PBEsol gives W2Co3Ni3 (R32) a lowest zone-centre optic mode frequency (negative when imaginary) of 83.08 cm^-1. r²SCAN+D4 gives the (010) facet of potassium hexafluoroarsenate(V) (C2/m, #12) (slab thickness = 3.8 Å) a theoretical band gap of 7.11 eV.